Calculated properties

## CuAu9In2 (space group P4/mmm)
DFT (r2SCAN) results
reflectance (450 nm): 55 %
reflectance (550 nm): 63 %
reflectance (633 nm): 72 %
reflectance (650 nm): 74 %

## YCu6O8Cl (space group Fm-3m)
DFT (r2SCAN) results
reflectance (450 nm): 27 %
reflectance (550 nm): 25 %
reflectance (633 nm): 27 %
reflectance (650 nm): 28 %

## NiPdAuSn (space group F-43m, #216)
DFT (r2SCAN) results
reflectance (450 nm): 48 %
reflectance (550 nm): 50 %
reflectance (633 nm): 48 %
reflectance (650 nm): 48 %

## Zn2Ga (space group I4/mmm, #139)
DFT (r2SCAN) results
reflectance (450 nm): 83 %
reflectance (550 nm): 72 %
reflectance (633 nm): 66 %
reflectance (650 nm): 66 %

## TiGa3 (space group I4/mmm, #139)
DFT (r2SCAN) results
reflectance (450 nm): 58 %
reflectance (550 nm): 58 %
reflectance (633 nm): 56 %
reflectance (650 nm): 56 %

## VWAl (space group Cmcm, #63)
DFT (r2SCAN) results
reflectance (450 nm): 53 %
reflectance (550 nm): 56 %
reflectance (633 nm): 57 %
reflectance (650 nm): 57 %

## B2 ZrRu (space group Pm-3m)
DFT (r2SCAN) results
reflectance (450 nm): 48 %
reflectance (550 nm): 50 %
reflectance (633 nm): 54 %
reflectance (650 nm): 54 %

## Pd3Pt2Sb (space group Cmmm, #65)
DFT (r2SCAN) results
reflectance (450 nm): 57 %
reflectance (550 nm): 61 %
reflectance (633 nm): 64 %
reflectance (650 nm): 64 %

## La3Ni2In7 (space group Cmmm, #65)
DFT (r2SCAN) results
reflectance (450 nm): 51 %
reflectance (550 nm): 53 %
reflectance (633 nm): 53 %
reflectance (650 nm): 53 %

## Sc2CoPtC (space group P4/mmm, #123)
DFT (r2SCAN) results
reflectance (450 nm): 43 %
reflectance (550 nm): 50 %
reflectance (633 nm): 52 %
reflectance (650 nm): 53 %

## Y4CoRh3 (space group P4/mmm, #123)
DFT (r2SCAN) results
reflectance (450 nm): 41 %
reflectance (550 nm): 44 %
reflectance (633 nm): 51 %
reflectance (650 nm): 53 %

## ScNi4In (space group F-43m, #216)
DFT (r2SCAN) results
reflectance (450 nm): 47 %
reflectance (550 nm): 50 %
reflectance (633 nm): 56 %
reflectance (650 nm): 58 %

## Zr2CoRu (space group Fm-3m)
DFT (r2SCAN) results
reflectance (450 nm): 52 %
reflectance (550 nm): 48 %
reflectance (633 nm): 47 %
reflectance (650 nm): 47 %

## BaAgAuZn (space group R3m, #160)
DFT (r2SCAN) results
reflectance (450 nm): 57 %
reflectance (550 nm): 64 %
reflectance (633 nm): 66 %
reflectance (650 nm): 66 %

## HfTaMo (space group I4mm, #107)
DFT (r2SCAN) results
reflectance (450 nm): 52 %
reflectance (550 nm): 53 %
reflectance (633 nm): 53 %
reflectance (650 nm): 51 %

## Mg2PtGa2 (space group C2/m, #12)
DFT (r2SCAN) results
reflectance (450 nm): 55 %
reflectance (550 nm): 67 %
reflectance (633 nm): 69 %
reflectance (650 nm): 69 %